Crystal & Symmetry & Functional & Energy difference E(lowest other structure found) − E(crystal) with both relaxed by an ML potential instead of DFT [meV atom⁻¹] \\
\hline
orthorhombic Li$_6$NiZn$_2$Si$_3$ & No. 44 & a learned potential & 86 \\
orthorhombic Bi(CO$_3$)F & No. 43 & a learned potential & -108 \\